Computed values

* Pd2Si [P-62m], -0.75% uniaxial strain along [11-20]: TM density of states within about 0.2 eV of the Fermi energy 0.214 states/eV per atom